First-principles data

At the r2SCAN meta-GGA level, Zr9Te8 in Imm2 shows an average volume per atom of 24 Å³/atom.

According to r2SCAN meta-GGA, Ti9C7 in P-31m has a G-modulus of 146 GPa and a Young's modulus (Y) of 353 GPa.

According to r²SCAN+rVV10, TaON(100) [P21/c] on ZrO2(100) [Pca21] has an interfacial work of separation of 3.05 J/m^2, a smallest cross-interface atomic separation of 2.03 Å and an interfacial dipole of 0.692 eV.

At the r²SCAN+rVV10 with HSE06 band edges level, La2BiO2(101) [I4/mmm] on a BaO(100) [Fm-3m] substrate (remark: this method failed a lab check: a barrier's change between two metals on one substrate) shows an n-type Schottky barrier height of 0.944 eV and a p-type Schottky barrier height of 2.28 eV.

According to BEEF-vdW against the same mixture relaxed again, Sn2CuZr6 in P-62m (compare: mixture) has a formation energy from competing phases (BEEF-vdW) of 29 meV per atom.

According to r²SCAN+rVV10, 1L-HfSe2/1L-PtSeTe (remark: unreliable, as it has next to no gap) has a binding energy between the layers of 14.3 meV Å⁻², a vdW gap width of 3.63 Å and an interfacial dipole of 0.147 eV.

According to r²SCAN+rVV10, Os(0001) [P63/mmc] on Nb3Au(111) [Pm-3n] has an interfacial work of separation of 5.12 J/m^2, a smallest cross-interface atomic separation of 2.53 Å and a Φ(Os) − Φ(Nb3Au) of 1.42 eV.

At the r²SCAN+rVV10 level, KCl(110) [Fm-3m] on Cu3NbSe4(110) [P-43m] shows an interfacial work of separation of 0.575 J/m^2, a smallest cross-interface atomic separation of 2.19 Å and an interfacial dipole of -0.998 eV.

At the r²SCAN+rVV10 with HSE06 band edges level, I4/m Ba2CaWO6(001) on Fd-3m Si(100), fit 2 shows a band offset VBM(Ba2CaWO6) − VBM(Si) of -3.78 eV and a band offset CBM(Ba2CaWO6) − CBM(Si) of -0.655 eV.

At the r²SCAN+rVV10 level, BaNb7O9(001) [P4/mmm] on Au(100) [Fm-3m] shows an interfacial work of separation of 1.39 J/m^2, a smallest cross-interface atomic separation of 2.79 Å and a Φ(BaNb7O9) − Φ(Au) of -2.38 eV.

At the r²SCAN+rVV10 level, Fm-3m MgO(100) on Pm-3m SrZrO3(110), fit 2 shows an interfacial work of separation of 0.785 J/m^2, a smallest cross-interface atomic separation of 2.01 Å and an interfacial dipole of -0.151 eV.

According to r²SCAN+rVV10, Ga2Y3Te2 in P-6m2 has a first-stage gravimetric Mg uptake capacity of 13.8 %.